Calculated properties

PET-OMAD-S (machine-learned potential) run on Nb₇TiN₈ (Pmmm, orthorhombic) finished: VRH shear modulus G = 147.9 GPa, Young's modulus (Voigt–Reuss–Hill average) = 384.7 GPa
PET-OMAD-S (machine-learned potential) run on PbSi₇ (Pm, monoclinic) finished: VRH shear modulus G = 41.57 GPa, Young's modulus (Voigt–Reuss–Hill average) = 105.0 GPa, Hill-averaged Poisson ratio = 0.263, aggregate compressional wave velocity VP = 5.819 km s⁻¹, aggregate shear-wave velocity VS = 3.301 km s⁻¹, Debye temperature (elastic) = 390.2 K
MACE-MPA-0+D3(BJ) (machine-learned potential) run on ScGa₃O₆ (R32, rhombohedral) finished: VRH shear modulus G = 79.39 GPa, Young's modulus (Voigt–Reuss–Hill average) = 209.5 GPa, highest zone-center phonon frequency of the computed cell = 666.9 cm⁻¹, configurational energy relative to the ordered R3 structure containing 50% unlike pairs = -2.108 meV per atom, Hill-averaged Poisson ratio = 0.319, aggregate compressional wave velocity VP = 7.277 km s⁻¹
RPBE+SOC run on cubic ScN finished: VRH shear modulus G = 147.9 GPa, Young's modulus (Voigt–Reuss–Hill average) = 351.5 GPa, C11 = 357.4 GPa, C12 = 102.9 GPa, C44 = 163.6 GPa, Hill-averaged Poisson ratio = 0.188